{"compound": "HgTe", "system": "film with its surfaces parallel to the (110) planes, ca. 12 Å thick, outermost tellurium exchanged for sulfur", "method": "PBEsol", "electron affinity [eV]": 5.14}
{"compound": "Zr3STe5", "space_group": "#156", "system": "Se-on-Te substitution (site 4 of 5), 1/20 substitution", "method": "SevenNet-l3i5 (machine-learned potential)", "remark": "doubtful: it includes the strain energy of another functional's geometry", "substitution energy [eV]": -0.65}
{"compound": "gamma-Ni", "system": "(111) surface, 10.0 Å thick layer", "method": "EAM (force field)", "surface energy [J/m²]": 1.44, "measured": "Ni (Fm-3m): mean surface energy 2.385 J/m² (high temperature, printed temperature unit doubtful)"}
{"compound": "CdAlGaSe4", "space_group": "#82", "method": "PBEsol+D3", "electron effective mass [electron masses]": 0.15}